Formula, Symmetry, System, experimental value, Theory, Remark, Result
tetragonal ordered AgCl0.5Br0.5, P4/mmm, -, -, GGA-PBE, -, crystallographic density Dx 6.339 g/cm3; nearest-neighbor distance averaged over all atoms 3.026 Å; lattice constant a 3.518 Å; c-axis length 7.007 Å; average nearest-neighbor distance at the 14-coordinate Ag site 3.245 Å
beta-MoSi2, -, -, "density 6.29 g/cm³ (C40, hexagonal, X-ray), a = 4.642 Å (CrSi2 type (C40), high-temperature)", GGA-PBEsol, -, crystallographic density Dx 6.345 g/cm3; nearest-neighbor distance averaged over all atoms 2.554 Å; lattice constant a 4.580 Å; c-axis length 6.574 Å; average nearest-neighbor distance at the 10-coordinate Mo site 2.612 Å
cubic GaMnPt2, Fm-3m, -, "a = 6.16 Å (L21, 298 K)", GGA-PBEsol, -, crystallographic density Dx 14.82 g/cm3; nearest-neighbor distance averaged over all atoms 2.656 Å; lattice constant a 6.134 Å; average nearest-neighbor distance at the 8-coordinate Pt site 2.656 Å
monoclinic TiHf5N6, C2/m, -, -, r²SCAN, -, crystallographic density Dx 12.63 g/cm3; nearest-neighbor distance averaged over all atoms 2.231 Å; lattice constant a 5.482 Å; unit-cell edge length b 9.508 Å; c-axis length 5.479 Å; cell angle beta (conventional cell) 109.4 degrees
α-Sn, Fd-3m, -, "density 5.765 g/cm³ (gray tin), a = 6.47 Å (α, gray, diamond cubic, 291 K)", r²SCAN, -, crystallographic density Dx 5.576 g/cm3; nearest-neighbor distance averaged over all atoms 2.842 Å; lattice constant a 6.564 Å; average nearest-neighbor distance at the 4-coordinate Sn site 2.842 Å
tetragonal Fe3MgSe4, P-4m2, ferromagnetic (110) sheets with alternating magnetization, -, rev-vdW-DF2, -, crystallographic density Dx 5.026 g/cm3; nearest-neighbor distance averaged over all atoms 2.439 Å
MnNi2Cu2, I4/mmm, -, -, GGA-PBEsol, -, crystallographic density Dx 8.956 g/cm3; nearest-neighbor distance averaged over all atoms 2.465 Å; lattice constant a 2.504 Å; c-axis length 17.70 Å; average nearest-neighbor distance at the 12-coordinate Mn site 2.540 Å
rhombohedral HfTi3CAs3, R3m, -, -, GGA-PBE, -, crystallographic density Dx 7.203 g/cm3; nearest-neighbor distance averaged over all atoms 2.473 Å; lattice constant a 3.490 Å; c-axis length 36.64 Å; average nearest-neighbor distance at the 6-coordinate As site 2.626 Å
tetragonal SnO2, P4_2/nmc, -, SnO2 (P42/mnm): density 6.95 g/cm³ (298 K), GGA-PBE, -, crystallographic density Dx 7.007 g/cm3; lattice constant a 3.598 Å; c-axis length 5.519 Å; average nearest-neighbor distance at the 4-coordinate Sn site 2.050 Å
tetragonal TaLuO4, P-4m2, -, TaLuO4 (phase not stated): density 9.75 g/cm³, GGA-PBEsol, -, crystallographic density Dx 10.72 g/cm3; nearest-neighbor distance averaged over all atoms 2.067 Å; lattice constant a 3.528 Å; c-axis length 5.226 Å; average nearest-neighbor distance at the 4-coordinate Lu site 2.124 Å
tetragonal MoHfO5, I4mm, -, -, GGA-PBE, -, crystallographic density Dx 4.342 g/cm3; nearest-neighbor distance averaged over all atoms 1.865 Å; lattice constant a 5.297 Å; c-axis length 9.661 Å; average nearest-neighbor distance at the 5-coordinate Hf site 2.018 Å
trigonal Ga4Te2SeS, P3m1, -, -, PBE+D3(BJ), doubtful, crystallographic density Dx 5.080 g/cm3
rhombohedral TiRuBi2O6, R-3, -, -, GGA-PBEsol, -, crystallographic density Dx 9.294 g/cm3; nearest-neighbor distance averaged over all atoms 2.058 Å; lattice constant a 5.717 Å; c-axis length 12.55 Å; average nearest-neighbor distance at the 6-coordinate Ti site 1.967 Å
rhombohedral Hf2BiLiO6, R3, -, -, GGA-PBEsol, -, crystallographic density Dx 8.702 g/cm3; nearest-neighbor distance averaged over all atoms 2.082 Å; lattice constant a 5.580 Å; c-axis length 14.20 Å; average distance from the Hf site to its first coordination shell 2.059 Å
tetragonal Bi2Se2Te, I-4m2, -, "Bi2Se2Te (skippenite, R-3m): density 7.94 g/cm³ (calculated from X-ray cell)", GGA-PBEsol, -, crystallographic density Dx 6.595 g/cm3; nearest-neighbor distance averaged over all atoms 2.870 Å; lattice constant a 4.381 Å; c-axis length 18.45 Å; average distance from the Bi site to its first coordination shell 2.932 Å
β-GaCo, -, -, a = 2.87 Å (CsCl (B2) type), r²SCAN, -, crystallographic density Dx 9.290 g/cm3; nearest-neighbor distance averaged over all atoms 2.463 Å; lattice constant a 2.844 Å; average nearest-neighbor distance at the 8-coordinate Co site 2.463 Å
trigonal ZnHgPI, P3m1, -, -, PBE+D3(BJ), -, crystallographic density Dx 6.435 g/cm3; nearest-neighbor distance averaged over all atoms 2.547 Å; lattice constant a 4.089 Å; c-axis length 7.553 Å; average nearest-neighbor distance at the 4-coordinate P site 2.383 Å
tetragonal ZnSn2HgO4, P4/nmm, -, -, PBE+D3(BJ), -, crystallographic density Dx 7.560 g/cm3; nearest-neighbor distance averaged over all atoms 2.142 Å; lattice constant a 3.866 Å; c-axis length 16.68 Å; average nearest-neighbor distance at the 4-coordinate Hg site 2.348 Å
hexagonal TiPdN2, P6_3/mmc, -, -, GGA-PBEsol, -, crystallographic density Dx 7.442 g/cm3; nearest-neighbor distance averaged over all atoms 2.122 Å; lattice constant a 3.021 Å; c-axis length 10.29 Å; average nearest-neighbor distance at the 6-coordinate Pd site 2.271 Å
MgCdSiGeO6, R3, -, -, r²SCAN, -, crystallographic density Dx 5.880 g/cm3; nearest-neighbor distance averaged over all atoms 1.879 Å; lattice constant a 5.073 Å; c-axis length 12.67 Å; average nearest-neighbor distance at the 6-coordinate Si site 1.816 Å
A15 Nb3Pt, Pm-3n, -1% uniaxial strain along [110], unstrained Nb3Pt (Pm-3n): density 11.5 g/cm³, GGA-PBEsol, -, crystallographic density Dx 11.71 g/cm3; nearest-neighbor distance averaged over all atoms 2.632 Å; shortest Nb–neighbor distance in the first coordination shell 2.556 Å; longest Nb–neighbour distance in the first coordination sphere 3.155 Å; average lateral strain 0.346 %
hexagonal WC, P-6m2, -, "density 15.6 g/cm³ (ceramic, hot-pressed), a = 2.907, c = 2.836 Å (WC type)", GGA-PBEsol, -, crystallographic density Dx 15.76 g/cm3; nearest-neighbor distance averaged over all atoms 2.193 Å; lattice constant a 2.901 Å; c-axis length 2.831 Å; average nearest-neighbor distance at the 6-coordinate C site 2.193 Å
B2 ZnNi, -, -, "a = 2.908 Å (β, B2)", GGA-PBEsol, -, crystallographic density Dx 9.003 g/cm3; nearest-neighbor distance averaged over all atoms 2.459 Å; lattice constant a 2.839 Å; average nearest-neighbor distance at the 8-coordinate Zn site 2.459 Å
Zr2N2O, C2/m, -, -, GGA-PBEsol, -, crystallographic density Dx 6.286 g/cm3; nearest-neighbor distance averaged over all atoms 2.133 Å; lattice constant a 13.56 Å; unit-cell edge length b 3.281 Å; c-axis length 8.197 Å; cell angle beta (conventional cell) 100.3 degrees